crystal & case & theory & remark & net QTAIM charge on the adsorbate [e] & adsorbate-induced work function change [eV] & highest adsorbate normal-mode frequency (harmonic approximation) [cm⁻¹] \\
\hline
SiH$_3$ on F-precovered Rh(111) (11.9 F/nm²) & slab area 1.01 × 10⁻¹⁴ cm² per cell & rev-vdW-DF2 & an adsorbed state may be short-lived & 0.60 & -0.56 & 2202 \\
CH$_3$CH(CH$_3$)OH adsorbed on Ir(111) already carrying 2.9 PF$_3$ adsorbates per square nanometre & slab area 1.03 × 10⁻¹⁴ cm² per cell & rev-vdW-DF2 & - & 0.12 & -0.74 & 3547 \\